{"compound": "PdCo2PtGe2", "space_group": "Amm2", "system": "under 3 GPa pressure", "method": "PBEsol", "net magnetization [μ_B/atom]": 0.00}